Computed values

Within r2SCAN+rVV10 with HSE06 band edges, I-43m lithium orthoniobate (110) on P3_221 silica(10-11), lattice match 2 is found to have a barrier height for holes going from the film to the substrate of 0.614 eV and a barrier height for electrons going from the substrate to the film of -1.77 eV. Within r2SCAN+rVV10 with HSE06 band edges, a film of I4/mmm titanium trialuminide (101) on Immm K2PtS2(011) (remark: this method failed a lab check: a barrier's change between two metals on one substrate) is found to have an E_c − E_F at the interface of 0.467 eV and an E_F − E_v at the interface of 1.94 eV. Within r2SCAN+rVV10 with HSE06 band edges, F-43m TmNiSb(110) on I-42d copper gallium sulfide (110) (remark: 4f levels left out) is found to have a barrier height for holes going from the film to the substrate of 0.928 eV and a barrier height for electrons going from the substrate to the film of -0.873 eV. Within r2SCAN+rVV10, P21/c La2SiO5(100) on I4/mmm K2HgO2(101), fit 3 is found to have an interfacial work of separation of 0.843 J m⁻², a shortest nearest-neighbour distance across the interface of 2.44 angstrom and an interfacial dipole of 1.68 eV.